{"compound": "rhombohedral V5Ga2C3", "space_group": "R-3m, No. 166", "method": "DFT-r2SCAN", "transport spin polarization (negative if minority spins dominate) [%]": 0.00, "lowest intraband plasma frequency over all polarization directions [eV]": 1.40, "largest principal value of the plasma frequency tensor [eV]": 4.17, "resistivity × mean free path (ρλ) [10⁻¹⁶ Ω m²]": 14.7, "ρλ figure of merit along the optimum axis [10⁻¹⁶ Ω m²]": 10.6, "(ρλ)_max (worst axis) [10⁻¹⁶ Ω m²]": 66.6}
{"compound": "hexagonal ordered Ba0.5Sr0.5Ga2", "space_group": "P6/mmm, No. 191", "method": "DFT-r2SCAN", "transport spin polarization (negative if minority spins dominate) [%]": 0.00, "lowest intraband plasma frequency over all polarization directions [eV]": 1.79, "largest principal value of the plasma frequency tensor [eV]": 3.85, "resistivity × mean free path (ρλ) [10⁻¹⁶ Ω m²]": 23.8, "ρλ figure of merit along the optimum axis [10⁻¹⁶ Ω m²]": 18.1, "(ρλ)_max (worst axis) [10⁻¹⁶ Ω m²]": 63.8}
{"compound": "orthorhombic AuGeTe", "space_group": "Pmn21, No. 31", "method": "DFT-r2SCAN", "transport spin polarization (negative if minority spins dominate) [%]": 0.00, "lowest intraband plasma frequency over all polarization directions [eV]": 1.01, "largest principal value of the plasma frequency tensor [eV]": 4.86, "resistivity × mean free path (ρλ) [10⁻¹⁶ Ω m²]": 27.0, "ρλ figure of merit along the optimum axis [10⁻¹⁶ Ω m²]": 16.2, "(ρλ)_max (worst axis) [10⁻¹⁶ Ω m²]": 182.6}
{"compound": "orthorhombic MgPd2Si", "space_group": "Pnma, No. 62", "method": "r2SCAN+rVV10", "transport spin polarization (negative if minority spins dominate) [%]": 0.00, "square root of the Fermi-surface average of v_F² [10⁵ m/s]": 5.30, "lowest intraband plasma frequency over all polarization directions [eV]": 4.08, "resistivity × mean free path (ρλ) [10⁻¹⁶ Ω m²]": 15.9, "ρλ figure of merit along the optimum axis [10⁻¹⁶ Ω m²]": 14.9, "(ρλ)_max (worst axis) [10⁻¹⁶ Ω m²]": 16.5}
{"compound": "monoclinic RuGe2", "space_group": "C2/m, No. 12", "method": "DFT-r2SCAN", "transport spin polarization (negative if minority spins dominate) [%]": 0.00, "lowest intraband plasma frequency over all polarization directions [eV]": 0.84, "largest principal value of the plasma frequency tensor [eV]": 1.61, "resistivity × mean free path (ρλ) [10⁻¹⁶ Ω m²]": 90.4, "ρλ figure of merit along the optimum axis [10⁻¹⁶ Ω m²]": 57.4, "(ρλ)_max (worst axis) [10⁻¹⁶ Ω m²]": 140.8}
{"compound": "C49 zirconium disilicide", "method": "DFT-r2SCAN", "transport spin polarization (negative if minority spins dominate) [%]": 0.00, "lowest intraband plasma frequency over all polarization directions [eV]": 2.66, "largest principal value of the plasma frequency tensor [eV]": 4.36, "resistivity × mean free path (ρλ) [10⁻¹⁶ Ω m²]": 24.3, "ρλ figure of merit along the optimum axis [10⁻¹⁶ Ω m²]": 18.5, "(ρλ)_max (worst axis) [10⁻¹⁶ Ω m²]": 40.0}
{"compound": "cubic ordered Zr0.25Ti0.75N", "space_group": "Pm-3m, No. 221", "method": "DFT-r2SCAN", "transport spin polarization (negative if minority spins dominate) [%]": 0.00, "lowest intraband plasma frequency over all polarization directions [eV]": 7.47, "largest principal value of the plasma frequency tensor [eV]": 7.47, "resistivity × mean free path (ρλ) [10⁻¹⁶ Ω m²]": 6.5, "ρλ figure of merit along the optimum axis [10⁻¹⁶ Ω m²]": 6.5, "(ρλ)_max (worst axis) [10⁻¹⁶ Ω m²]": 6.5}
{"compound": "Ta3AlC2 MAX phase", "method": "DFT-r2SCAN", "transport spin polarization (negative if minority spins dominate) [%]": 0.00, "lowest intraband plasma frequency over all polarization directions [eV]": 1.57, "largest principal value of the plasma frequency tensor [eV]": 1.83, "resistivity × mean free path (ρλ) [10⁻¹⁶ Ω m²]": 79.1, "ρλ figure of merit along the optimum axis [10⁻¹⁶ Ω m²]": 73.5, "(ρλ)_max (worst axis) [10⁻¹⁶ Ω m²]": 93.4}
{"compound": "orthorhombic V2B3", "space_group": "Cmcm, No. 63", "method": "DFT-r2SCAN", "transport spin polarization (negative if minority spins dominate) [%]": 0.00, "lowest intraband plasma frequency over all polarization directions [eV]": 4.03, "largest principal value of the plasma frequency tensor [eV]": 5.07, "resistivity × mean free path (ρλ) [10⁻¹⁶ Ω m²]": 10.3, "ρλ figure of merit along the optimum axis [10⁻¹⁶ Ω m²]": 8.2, "(ρλ)_max (worst axis) [10⁻¹⁶ Ω m²]": 13.2}
{"compound": "Li3Sn4Se8", "space_group": "R-3m", "method": "r2SCAN+rVV10", "transport spin polarization (negative if minority spins dominate) [%]": 0.00, "square root of the Fermi-surface average of v_F² [10⁵ m/s]": 5.53, "lowest intraband plasma frequency over all polarization directions [eV]": 2.82, "resistivity × mean free path (ρλ) [10⁻¹⁶ Ω m²]": 27.6, "ρλ figure of merit along the optimum axis [10⁻¹⁶ Ω m²]": 25.4, "(ρλ)_max (worst axis) [10⁻¹⁶ Ω m²]": 33.3}
{"compound": "KIrSi", "space_group": "P4/nmm", "method": "DFT-r2SCAN", "transport spin polarization (negative if minority spins dominate) [%]": 0.00, "lowest intraband plasma frequency over all polarization directions [eV]": 0.12, "largest principal value of the plasma frequency tensor [eV]": 2.73, "resistivity × mean free path (ρλ) [10⁻¹⁶ Ω m²]": 56.8, "ρλ figure of merit along the optimum axis [10⁻¹⁶ Ω m²]": 37.9, "square root of the Fermi-surface average of v_F² [10⁵ m/s]": 5.69}
{"compound": "cubic Ag3Sb", "space_group": "Fm-3m, No. 225", "method": "DFT-r2SCAN", "transport spin polarization (negative if minority spins dominate) [%]": 0.00, "lowest intraband plasma frequency over all polarization directions [eV]": 3.55, "largest principal value of the plasma frequency tensor [eV]": 3.55, "resistivity × mean free path (ρλ) [10⁻¹⁶ Ω m²]": 25.9, "ρλ figure of merit along the optimum axis [10⁻¹⁶ Ω m²]": 25.9, "(ρλ)_max (worst axis) [10⁻¹⁶ Ω m²]": 25.9}